Simulation summary

Q: What does r2SCAN+rVV10 give for Na2Se3 [Cmc21]?
A: The formation energy is -0.79 eV/atom.

Task: estimate the PBEsol result for a neutral sodium vacancy in rhombohedral NaBiSSe [R3m] (supercell of 28 atoms) (remark: doubtful).
Answer: net spin moment of the cell 0.028 μB and largest spin moment on one atom 0.001 μB

Q: What does PBEsol give for the (110) surface of MgCdS2 [P4/mmm] (8.0 Å film)?
A: The ionization energy is 4.76 eV.

Q: What does r2SCAN give for a neutral cadmium-on-palladium antisite in monoclinic intermetallic PtPdCd2 [C2/m] (supercell of 36 atoms)?
A: The density of states within about 0.4 eV of the Fermi level is 0.389 states/eV per atom.

Task: estimate the SCAN result for a freestanding sheet of monoclinic Hf2ZrS6 (hafnium zirconium sulfide) [C2/m] (2 layers thick).
Answer: calculated smallest direct gap 1.511 eV

Q: What does r2SCAN give for rhombohedral ordered InP0.5Sb0.5 [R-3m]?
A: The density of states within about 0.2 eV of the Fermi level is 0.452 states/eV per atom and the mean Fermi velocity is 8.059 10⁵ m/s.

Task: estimate the PBE result for the (101) surface of theta-Al2Cu [I4/mcm] (9.5 Å film).
Answer: density of states within about 0.2 eV of the Fermi level 0.396 states/eV per atom

Q: What does BLYP give for a (11-20)-oriented rhombohedral ordered In0.5Ga0.5Te surface [R-3m] (6.4 Å thick film)?
A: The density of states within about 0.2 eV of the Fermi level is 0.316 states/eV per atom.

Task: estimate the r2SCAN result for a neutral zinc vacancy (site 2 of 3) in orthorhombic MgZn5Se6 (magnesium zinc selenide) [Pmm2] (supercell of 24 atoms).
Answer: mean outward shift of the defect site's first shell of neighbours -0.097 Å and largest shift of a host atom 0.175 Å

Task: estimate the HSE06+D3(BJ) result for a (0 1 0)-oriented monoclinic ordered In0.25Ga0.75As0.75Sb0.25 surface [Cm] (10.4 Å thick film).
Answer: ionization energy 5.22 eV

Q: What does PBE give for a (0 1 0)-oriented monoclinic ordered AlP0.75As0.25 surface [Cm] (7.9 Å thick film)?
A: The calculated smallest direct gap is 1.545 eV.

Q: What does PBEsol give for a slab model of the (110) surface of HfNiSi (hafnium nickel silicide) (slab thickness of about 10 Å, indexed in the ordered cell, Hf atoms nearest the surface replaced with Sc)?
A: The work function is 3.72 eV.

Task: estimate the PBEsol result for a substitutional zirconium dopant in cubic Ta (elemental tantalum) [Im-3m] (1/32 substitution).
Answer: density of states within about 0.4 eV of the Fermi level 1.279 states/eV per atom

Task: estimate the LDA+SOC result for the (1 0 0) surface of tetragonal Ta2Se (tantalum selenide) [P4/nmm] (8.4 Å thick film).
Answer: work function 4.36 eV

Task: estimate the PET-MAD-S 1.6 (machine-learned potential) result for the (1 0 0) surface of orthorhombic TiPtGe2 (titanium platinum germanide) [Pmn2_1] (3.7 Å thick film).
Answer: surface energy 1.19 J/m2

Task: estimate the MACE-MPA-0 (machine-learned potential) result for SrCeO3 [P3m1].
Answer: volume 15.7 Å³/atom

Q: What does PET-OMat-S (machine-learned potential) give for cubic ordered Na0.75Li0.25Br [P-43m]?
A: The volume is 33.3 Å³/atom.

Q: What does r2SCAN give for a bismuth dopant on a tin site (site 2 of 3) in trigonal Sn3S2Se4 [P3m1] (1/12 substitution) (remark: doubtful: it includes the strain energy of another functional's geometry)?
A: The substitution energy is 1.10 eV.

Task: estimate the PBE result for a (1 0 1)-oriented tetragonal Cs2SnBr2I4 surface [I4/mmm] (6.8 Å thick film).
Answer: ionization energy 5.72 eV

Q: What does PBE give for a sulfur dopant on a nitrogen site in TiN (titanium(III) nitride) (1/16 substitution) (remark: doubtful: it includes the strain energy of another functional's geometry)?
A: The substitution energy is 2.76 eV.

Q: What does AM05 give for monoclinic ordered AlIn0.5Ga1.5As2N [Cm] (remark: doubtful: it includes the strain energy of another functional's geometry)?
A: The energy of mixing from Al2InGa3As6 and Al2InGa3N6 in the P31m structure is 125.4 meV/atom.

Q: What does r2SCAN+SOC give for orthorhombic Cs2PtCl3F3 [Fmm2] (remark: doubtful: the cell and its end members may not have kept one structure)?
A: The energy of mixing from Cs2PtF6 and Cs2PtCl6 in the Fm-3m structure is 32.77 meV/atom.

Task: estimate the MACE-MPA-0+D3(BJ) (machine-learned potential) result for a neutral chlorine vacancy in B1 silver monochloride (supercell size: 32 atoms, chemical potential limit: Ag-rich) (remark: doubtful).
Answer: formation energy 0.91 eV

Q: What does SevenNet-l3i5 (machine-learned potential) give for a nitrogen dopant on an oxygen site (site 3 of 3) in orthorhombic ordered Sn0.75Ge0.25O2 [Immm] (1/16 substitution)?
A: The substitution energy is 4.59 eV.